DFT results

SnSSe, nanosheet, +1.2% biaxial strain in its plane by GGA-PBEsol -> avg. NN distance r_NN 2.638 Å, distance between the outermost atomic planes 3.031 Å, shortest S nearest-neighbour distance 2.609 Å, longest S bond length in the first coordination shell 2.609 Å
hexagonal VBaSe₃, +1.5% biaxial strain in the (0001) plane by MACE-MPA-0 (machine-learned potential) -> E_strained − E_unstrained 2.611 meV per atom, ⟨σ_∥⟩ (tension positive) 1.097 GPa
alpha-cesium lead triiodide (Pm3̄m) by GW (G₀W₀@LDA) -> theoretical E_g (direct) 2.241 eV
rhombohedral NbVLi₂O₆ (R3) by GGA-PBEsol (remark: doubtful) -> electron effective mass m* 2.01 m_e
monoclinic Cd₃STe₂ (Cm), at 1 GPa by r2SCAN meta-GGA -> average volume per atom 31 A^3/atom
tetragonal AgSrSF (P4/nmm), -3.6% uniaxial strain along [001] by GGA-PBEsol (remark: doubtful) -> direction-averaged optical dielectric constant 5.379, long-wavelength refractive index n_∞ averaged over polarisation directions 2.319
Sc4GaN5 (R3m) by DFT-LDA -> ΔE_f -1.9 eV atom⁻¹
SrBaZr2O6 (P4/mmm) by HSE06 hybrid DFT -> theoretical bandgap 4.7 eV
tetragonal Bi₂SnTe₄ (I4̄m2) by r2SCAN meta-GGA (remark: doubtful: it includes the strain energy of another functional's geometry) -> ΔE_f -0.2 eV atom⁻¹; vs experiment: Bi2SnTe4 (R-3m): formation enthalpy = -170.5 kJ/mol (298 K, EMF)
monoclinic GeSi₂N₄ (Pm), +3% uniaxial strain along [010], other dimensions held by GGA-PBEsol (remark: doubtful) -> E_strained − E_unstrained 14.15 meV per atom
rhombohedral TaKS₃ (R3m) by DFT-LDA -> theoretical bandgap 0.5 eV
AuCuPd (P2/m), +3.6% shear strain between [100] and [010] by GGA-PBEsol -> N(E_F) 0.329 states/eV per atom, E_strained − E_unstrained 4.820 meV per atom, τ 2.914 GPa
TaNb3P4 (C2), +1% uniaxial strain along [100] by GGA-PBEsol -> average volume per atom 16 A^3/atom
CrCoS₂Br₂, nanosheet by PBEsol+U -> near-Fermi-level density of states (DOS, window half-width ≈ 0.2 eV) 0.283 states/eV per atom, spin polarization near E_F 95.47 %, largest local spin magnetic moment μ_spin 3.082 Bohr magnetons
Ta3Al5 (P4/mmm) by DFT-LDA -> theoretical bandgap 0.0 eV
Mo (Im-3m) by RPBE -> near-Fermi-level density of states (DOS, window half-width ≈ 0.2 eV) 0.625 states/eV per atom, average electron speed at the Fermi level 7.864 10⁵ m/s
monoclinic CoCaSi₂O₆ (C2/c), +2% uniaxial strain along [010] by GGA-PBEsol (remark: doubtful) -> longest Ca bond length in the first coordination shell 2.671 Å
tetragonal MoTiAu₂O₆ (P4/mmm) by PBEsol+U -> theoretical bandgap 0.0 eV
In2Al3NAs4 (R3m) by PET-OMAD-S (machine-learned potential) -> average volume per atom 22 A^3/atom
trigonal V₂Nb₄C₃N₃ (P3m1), +3% biaxial strain in the (11-20) plane by GGA-PBEsol -> unit-cell edge length a 3.117 Å, c-axis length 15.35 Å, crystal density 7.291 g/cc, avg. NN distance r_NN 2.123 Å, shortest C nearest-neighbour distance 2.013 Å, longest C bond length in the first coordination shell 2.300 Å
tetragonal Sn₂AgAu₂ (I4₁/amd) by PBEsol+D3 (remark: doubtful: it includes the strain energy of another functional's geometry) -> ΔE_f 0.0 eV atom⁻¹
Pb2HgH6 (I4/mmm) by r2SCAN meta-GGA -> ΔE_f 0.5 eV atom⁻¹
orthorhombic W₃HfSi₄ (Pmm2) by PET-OMAD-S (machine-learned potential) -> polycrystalline shear modulus in the Voigt-Reuss-Hill approximation 59.29 GPa, Young's modulus (Voigt–Reuss–Hill average) 159.8 GPa
MgCuSn (F-43m) by GGA-PBEsol -> near-Fermi-level density of states (DOS, window half-width ≈ 0.2 eV) 0.334 states/eV per atom, average electron speed at the Fermi level 10.32 10⁵ m/s